Simulation summary

Crystal  Space group  Case  Theory  Remark  Result
amorphous In-Ga oxide (In:Ga = 1:1)  -  O atom (bonded to 4 In; 2.99 Å from the defect) at an O vacancy holding one H (charge +1; as H on metal; the missing O was bonded to 3 In and 1 Ga; nearest metals Ga at 1.8 Å, In at 2.3 Å, In at 2.4 Å, Ga at 3.2 Å and In at 3.3 Å)  DFT (r2SCAN)  not checked against measurements; a learned potential made the glass; without the cell's charged background, about 0.2 eV higher per unit of positive charge; with the core hole its sign may differ  initial-state O 1s binding-energy shift (relative to its element's mean in the defect-free film) 0.34 eV; initial-state O 1s binding-energy shift (relative to the same atom without the defect) 0.17 eV
an adlayer of CN on Ni/Si-terminated NiSi(010) (axes b < a < c)  -  1.16 nm² cell  r2SCAN+rVV10//rev-vdW-DF2  not checked against measurements; the surface itself rearranges; may be far too high, as forms that rebuild the surface were set aside  mean formation energy per adsorbate (13.9 per nm², against CH4(g), NH3(g) and H2(g)) 3.27 eV
SrPdIn₄ intermetallic  Cmcm  r²SCAN geometry, a < c < b setting  r2SCAN+SOC + Boltzmann transport with a constant mean free path  the same calculation in r2SCAN missed its lab check; a component's sign depends on the scattering that is assumed  ordinary weak-field Hall coefficient at 295 K (negative if electron-like) (field along a) 0.867 ×10⁻¹⁰ m³/C; ordinary weak-field Hall coefficient at 295 K (negative if electron-like) (field along b) 0.788 ×10⁻¹⁰ m³/C; ordinary weak-field Hall coefficient at 295 K (negative if electron-like) (field along c) 1.57 ×10⁻¹⁰ m³/C; ordinary weak-field Hall coefficient at 295 K (negative if electron-like) (averaged over directions) 1.07 ×10⁻¹⁰ m³/C
initially unpassivated aluminum (111) surface with bromine adsorbed to an areal density of 4.8 atoms/nm²  -  removal of one surface atom as AlBr3(g), cell area 0.83 nm²  r2SCAN+rVV10  not checked against measurements; a rebuilt layer, which a real surface needn't reach; an upper bound  removal energy (at the easiest site found, with any ligands taken from the surface) 1.34 eV
Cl-terminated Si₀.₅Ge₀.₅(100)-(2×1) surface with one Cl per dimer atom  -  etch step (*Si)SiCl3 + HCl(g) → *SiH + SiCl4(g) (HCl breaking the last Si-Si back bond; once the site has reacted with 2 Cl2), cell area 1.22 nm²  RPBE//r2SCAN+rVV10  r2SCAN+rVV10 missed its lab check on barriers; a barrierless path may exist; a higher saddle may lie on the way; includes the strain of a crowded layer; one random arrangement of the alloy; other bonds change too; the saddle covers only a later part of the step  activation barrier (from the start of the path) 1.64 eV; transition-state energy (relative to the separated reactants) -0.64 eV
diamond cubic elemental silicon  -  molybdenum interstitial (Moᵢ), uncharged  PBEsol (partly with r2SCAN force constants) + T-matrix and Boltzmann transport  the same calculation in r2SCAN missed its lab check; rough, as it's largely extrapolated to long waves; from a small supercell, whose images affect the defect strongly  lattice thermal conductivity at 300 K (1e21 defects/cm³) 21.1 W/(m K)
Ru(chd) adsorbed on Ru(0001) precovered with 7.5 CO per nm²  -  1.59 nm² cell, chd: 1,3-cyclohexadiene  RPBE//rev-vdW-DF2  the same calculation in rev-vdW-DF2 missed its lab check on clean surfaces  formation energy (against Ru(s), CH4(g) and H2(g)) 8.32 eV
NiPdGe (nickel palladium germanide)  P4/nmm  relaxed using the r2SCAN functional  HSE06 + Boltzmann transport with a constant mean free path  the same calculation in r2SCAN missed its lab check; the mean Hall coefficient's sign depends on the scattering that is assumed  ordinary weak-field Hall coefficient at 295 K (negative if electron-like) (field along a) -7.76 ×10⁻¹⁰ m³/C; ordinary weak-field Hall coefficient at 295 K (negative if electron-like) (field along c) -2.11 ×10⁻¹⁰ m³/C; ordinary weak-field Hall coefficient at 295 K (negative if electron-like) (averaged over directions) -5.88 ×10⁻¹⁰ m³/C
Al₆Re intermetallic  Cmcm  -  r2SCAN+SOC  not checked against measurements  ballistic conductance per area (across the (001) plane) 0.308 ×10¹⁵ S/m²; ballistic conductance per area (across the (100) plane) 0.192 ×10¹⁵ S/m²; ballistic conductance per area (across the (010) plane) 0.275 ×10¹⁵ S/m²; ballistic conductance per area (across the (110) plane) 0.235 ×10¹⁵ S/m²; ballistic conductance per area (across the (101) plane) 0.243 ×10¹⁵ S/m²; ballistic conductance per area (across the (011) plane) 0.279 ×10¹⁵ S/m²
gaseous ZnMe(hmds)  -  name: (bis(trimethylsilyl)amido)(methyl)zinc  ωB97M-V without VV10//ωB97X-D3(BJ)  -  dipole moment 0.53 D
tantalum(IV) carbide (TaC)  Fm3̄m  germanium diffusion by exchange with a vacancy, C-site substitutional–vacancy pair, vacancy also on the C site  DFT (r2SCAN)  not checked against measurements; activation energies built on it missed their lab check  migration barrier (in all three dimensions) 3.76 eV; top of the highest hop in which the guest moves (above the lowest guest-vacancy pair) 3.76 eV
water-induced Si–Si bond scission in the Si(OH)F₂-SiH₃ cluster model of silicon in aqueous solution  -  associative reaction in pure water with 3 more waters included explicitly  ωB97M-V/SMD//B3LYP-D4  this method missed its lab check  gas-phase electronic part of the Gibbs energy barrier at 25 °C 124.4 kJ/mol; continuum solvation part of the Gibbs energy barrier at 25 °C -75.5 kJ/mol; zero-point part of the Gibbs energy barrier at 25 °C 0.9 kJ/mol; thermal enthalpy part of the Gibbs energy barrier at 25 °C -1.9 kJ/mol; entropic (-TΔS) part of the Gibbs energy barrier at 25 °C 45.6 kJ/mol
SiCl₄ adsorbed on OH-terminated amorphous InGaZnO₄ (6.9 OH nm⁻²)  -  not dissociated, surface concentration 0.86E14 cm-2  RPA@PBEsol//r2SCAN+rVV10  not checked against measurements; one small patch, and a learned potential made the glass; the surface is metastable, as it has a lower form; at best metastable, as a reacted form is lower in r2SCAN+rVV10  adsorption energy (negative if bound) -0.76 eV
hexagonal lanthanum(III) oxide  P3̄m1  missing oxygen atom (v_O), charge -2, spin 1, on the O site with 4 La at a mean 2.39 Å, about C3v symmetry, nucleus: La with 7 O at 2.37 to 2.77 Å, 6.02 Å from the atom with the most spin  hybrid DFT (HSE06)  hardly checked against measurements for such a metal; the orbital term is left out, and may be large; the isotropic part lacks core polarization  principal ¹³⁹La hyperfine value (smallest in size) -54.8 MHz; principal ¹³⁹La hyperfine value (middle in size) -54.8 MHz; principal ¹³⁹La hyperfine value (largest in size) -71.7 MHz
electron-impact ion-pair formation from gas-phase SeOF₄ giving SeOF₃⁺ and F⁻  -  -  CCSD(T)//ωB97X-D3(BJ)  not checked against measurements  thermochemical threshold energy at 0 K 9.95 eV
clean W(110)  -  Mo(C6H6)2 adsorbed on a full inhibitor layer of aniline (bound by aniline → C6H6N* + ½ H2; 2.0 per nm²), less one molecule per cell,, supercell area of 1.48 nm²  transition-state theory on rev-vdW-DF2//r2SCAN+rVV10  not checked against measurements; a structure isn't fully relaxed; with estimated vibrations  Arrhenius activation energy of molecular desorption (250 °C) 3.73 eV; log10 of the rate constant of molecular desorption in s⁻¹ (150 °C) -26.9; log10 of the rate constant of molecular desorption in s⁻¹ (250 °C) -18.3; log10 of the rate constant of molecular desorption in s⁻¹ (350 °C) -12.6